DFT results

1. NO adsorbed on Rh(111) precovered with 3.0 CH2CHCH2 per nm², 1.01 nm² cell: rev-vdW-DF2 shortest N–Rh bond length between adsorbate and surface 2.01 Å, N–O bond distance in the adsorbate 1.23 Å